Simulation summary

With optB88-vdW//rev-vdW-DF2, we obtain for the reaction Rh(acac)(CO)2* → Rh(CO)2* + acac* on Si-terminated MnP-type RhSi(011) (axes b < a < c) (acac: acetylacetonate) (remark: the same calculation in rev-vdW-DF2 missed its lab check) an activation barrier from the adsorbed reactant of 0.05 eV and an energy of the transition state relative to the gas-phase reactant of -2.87 eV.
With rev-vdW-DF2, we obtain for surface decomposition of CH2NH* to CH2N* + H* on the Si termination of TiSi2(111) in the C54 phase (remark: this method missed its lab check) an activation barrier from the adsorbed reactant of 1.27 eV and an energy of the transition state relative to the gas-phase reactant of -0.50 eV.
Calculations on the reaction Rh(cod)(Cp)* → Rh(cyclo[CH2CH2CHCHCH2CHCHCH])(Cp)* + H* on Rh(111) precovered with 5.1 H per nm² (1.57 nm² cell, cod: 1,5-cyclooctadiene) with r²SCAN+rVV10//rev-vdW-DF2 (remark: the same calculation in rev-vdW-DF2 missed its lab check on clean surfaces' barriers; the slab's lower magnetic state isn't used) yield an activation barrier from the adsorbed reactant of 0.87 eV and an energy of the transition state less that on the clean surface, both relative to the gas of 0.02 eV.
Calculations on the reaction SiH2N(C(CH3)(NCH3))(CH3)* → SiHN(C(CH3)(NCH3))(CH3)* + H* on Ru(10-15) with RPBE//rev-vdW-DF2 (remark: the top lies below the separated reactants or products) yield an activation barrier from the adsorbed reactant of -0.01 eV.
Calculations on the reaction IrH(CO)3* → IrH(CO)2* + CO* on Ir(111) with rev-vdW-DF2 (remark: this method missed its lab check) yield an activation barrier from the adsorbed reactant of 0.02 eV.
With optB88-vdW//rev-vdW-DF2, we obtain for HCl* dissociation into Cl* and H* on N-precovered, Si-terminated tetragonal MoSi2(112) (9.7 N/nm²) (1.24 nm² cell) (remark: the same calculation in rev-vdW-DF2 missed its lab check on clean surfaces' barriers; the surface itself rearranges; an adsorbed state may be short-lived; only a state on top of the layer, and a chemisorbed one may have been missed; the layer has a lower arrangement that the search missed; the barrier may be too high, as the path starts above the reactants' lowest state; may include a further rebuilding of the surface) an activation barrier from the adsorbed reactant of 0.52 eV.
Calculations on the reaction Al(N(CH3)2)Br2* → AlBr2* + N(CH3)2* on Al/Sc-terminated Al3Sc(111) with rev-vdW-DF2 (remark: this method missed its lab check) yield an activation barrier from the adsorbed reactant of 0.78 eV and an energy of the transition state relative to the gas-phase reactant of -1.29 eV.
Calculations on the decomposition of adsorbed SiClOCH(CH2N(CH3)2)(CH3) to adsorbed SiOCH(CH2N(CH3)2)(CH3) and an adsorbed chlorine atom on the silicon-terminated (111) surface of NiSi2 with rev-vdW-DF2 (remark: this method missed its lab check) yield an activation barrier from the adsorbed reactant of 0.25 eV.
Calculations on the reaction CH2C(CH2)NC* → CH2CCH2* + CN* on Ni/Si-terminated NiSi(111) with r²SCAN+rVV10//rev-vdW-DF2 (remark: the same calculation in rev-vdW-DF2 missed its lab check) yield an activation barrier from the adsorbed reactant of 0.88 eV.
With r²SCAN+rVV10//rev-vdW-DF2, we obtain for the reaction Si(CH3)3(N(CH3)2)* → Si(CH3)2(N(CH3)2)* + CH3* on W(110) (remark: the same calculation in rev-vdW-DF2 missed its lab check) an activation barrier from the adsorbed reactant of 0.50 eV and an energy of the transition state relative to the gas-phase reactant of -0.88 eV.
Calculations on cyclo[C(CCH2)CCHCHCH]* → cyclo[C(CCH)CCHCHCH]* + H* on Al/Ni-terminated NiAl(110) with rev-vdW-DF2 (remark: this method missed its lab check) yield an activation barrier from the adsorbed reactant of 1.01 eV.
Calculations on Cl elimination from adsorbed cyclo[CH(SiCl2)CHCHCHCH] to adsorbed cyclo[CH(SiCl)CHCHCHCH] plus adsorbed Cl on the Si-terminated Mo3Si(110) surface with optB88-vdW//rev-vdW-DF2 (remark: the same calculation in rev-vdW-DF2 missed its lab check) yield an activation barrier from the adsorbed reactant of 0.52 eV.
With rev-vdW-DF2, we obtain for the elementary step CoH(PF2)* → Co(PF2)* + H* at the Al/Co-terminated (110) surface of CoAl (remark: this method missed its lab check) an activation barrier from the adsorbed reactant of 0.15 eV.
Calculations on the elementary step MoO2(NH3)Cl* → MoO2Cl* + NH3* on the Mo/N termination of β-Mo2N(001) with optB88-vdW//rev-vdW-DF2 (remark: the same calculation in rev-vdW-DF2 missed its lab check; DFT didn't follow the whole path) yield an activation barrier from the adsorbed reactant of 0.16 eV.
Calculations on Al–F bond scission on Al-terminated RuAl(100) (*Al(CH3CH(CH2)CH3)F2 → *Al(CH3CH(CH2)CH3)F + *F) with r²SCAN+rVV10//rev-vdW-DF2 (remark: the same calculation in rev-vdW-DF2 missed its lab check) yield an activation barrier from the adsorbed reactant of 1.27 eV and an energy of the transition state relative to the gas-phase reactant of -1.60 eV.
With RPBE//rev-vdW-DF2, we obtain for the reaction Ir(EtCp)(cod)* → Ir(cod)* + (EtCp)* on Al/Ir-terminated IrAl(110) (cod: 1,5-cyclooctadiene) (remark: the saddle is mainly another motion than the bond's breaking; the reactant is unbound in this method, so this means little) an activation barrier from the adsorbed reactant of 1.48 eV.
With RPBE//rev-vdW-DF2, we obtain for MoO(CH3)Cl3* dissociation into MoOCl3* and CH3* on Mo(111) (remark: only an estimate, as no saddle converged; a reactant or product has no intact minimum; further bonds break past the saddle) an activation barrier from the adsorbed reactant of 0.90 eV.
With RPBE//rev-vdW-DF2, we obtain for the elementary step AlF2* + * → AlF* + F* on Al3Ti(110) with Al termination an activation barrier from the adsorbed reactant of 0.59 eV.
Calculations on the reaction SiHN(C(CH3)(NCH(CH3)2))(CH(CH3)2)* → iPr-amd* + SiH* on Co/Si-terminated CoSi(100) (iPr-amd: N,N'-diisopropylacetamidinate) with r²SCAN+rVV10//rev-vdW-DF2 (remark: the same calculation in rev-vdW-DF2 missed its lab check; the slab's lower magnetic state isn't used) yield an activation barrier from the adsorbed reactant of 0.17 eV.
With RPBE//rev-vdW-DF2, we obtain for SiH3N(CH3)2* → N(CH3)2* + SiH3* on Si-terminated TaSi2(10-12) (remark: the saddle has no imaginary mode on a rigid slab) an activation barrier from the adsorbed reactant of 0.34 eV and an energy of the transition state relative to the gas-phase reactant of -0.17 eV.
Calculations on the elementary step TiNBr2* → TiNBr* + Br* at the N/Ti-terminated (100) surface of TiN with optB88-vdW//rev-vdW-DF2 (remark: the same calculation in rev-vdW-DF2 missed its lab check; the saddle has no imaginary mode on a rigid slab) yield an activation barrier from the adsorbed reactant of 1.31 eV.
Calculations on the reaction CH3C(O)CHC(CH2)O* → CH3CCHC(CH2)O* + O* on Al-terminated θ-CuAl2(001) with r²SCAN+rVV10//rev-vdW-DF2 (remark: the same calculation in rev-vdW-DF2 missed its lab check) yield an activation barrier from the adsorbed reactant of 0.27 eV.
Calculations on the reaction TaH3(Cp)* → TaH2(Cp)* + H* on N-terminated ε-TaN(10-11) with r²SCAN+rVV10//rev-vdW-DF2 (remark: the same calculation in rev-vdW-DF2 missed its lab check) yield an activation barrier from the adsorbed reactant of 0.66 eV.
With rev-vdW-DF2, we obtain for the decomposition of surface-bound CH2CCH to surface-bound CH2CC and hydrogen adatom on Cu(111) (remark: this method missed its lab check) an activation barrier from the adsorbed reactant of 1.43 eV.
With optB88-vdW//rev-vdW-DF2, we obtain for the surface reaction SiCl_ads → Cl_ads + Si_ads on the Si termination of PtSi(011) (unit cell with b < a < c) (remark: the same calculation in rev-vdW-DF2 missed its lab check) an activation barrier from the adsorbed reactant of 0.36 eV.
With rev-vdW-DF2, we obtain for the reaction Zr(CH2)(CH3)* → Zr(CH3)* + CH2* on Si-terminated ZrSi2(021) (axes c < a < b) (remark: this method missed its lab check; the barrier may be too low, as DFT didn't follow the whole path) an activation barrier from the adsorbed reactant of 1.14 eV.
Calculations on the elementary step CH3CH(CH3)N* + * → CH3C(CH3)N* + H* on CoSi2(111) with Si termination with optB88-vdW//rev-vdW-DF2 (remark: the same calculation in rev-vdW-DF2 missed its lab check) yield an activation barrier from the adsorbed reactant of 0.52 eV.
With rev-vdW-DF2, we obtain for the dissociation of adsorbed CHCHC to adsorbed CHC and CH on Si-terminated TiSi(210) (lattice constants b < c < a) (remark: this method missed its lab check) an activation barrier from the adsorbed reactant of 1.40 eV.